Compound & Symmetry & Method & Formation energy [eV atom⁻¹] \\
\hline
Na1 Pb1 Pd1 & Fmmm & r²SCAN & -0.3 \\
Ac3 Rh1 Se2 & Immm & r2SCAN+rVV10 & -1.7 \\
Al1 Au2 Ga1 Sr1 & P4/nmm & r²SCAN & -0.7 \\
Cd2ScPaO6 & R3 & r²SCAN & -2.8 \\
Hf1 Mg1 Pd1 Rh1 & F-43m & r²SCAN & -0.8 \\
Mg2 Rh9 Zn1 & P4/mmm & r²SCAN & -0.2 \\
Eu2 O7 Sb1 V1 & Ima2 & r²SCAN & -2.7 \\
Li1 O8 Pt1 S2 & C2/m & r²SCAN & -1.3 \\